In substituting for Al in Ti4AlN3 [P63/mmc] (12.5% In) was studied in hybrid DFT (HSE06), where its calculated highest occupied to lowest unoccupied eigenvalue gap equals 0.000 eV.

Within DFT (r2SCAN), RhBiS2 [No. 166] is found to have a lattice parameter a of 3.537 Å and a cell parameter along the c axis of 24.15 Å.

Within rev-vdW-DF2, the (110) surface of Ca4AuZn [No. 123] (10.3 Å thick film) is found to have a calculated energy gap of 0.00 eV.

Within DFT (r2SCAN), UCuGa [No. 194] is found to have a magnetic moment per atom of 0.93 μB per atom.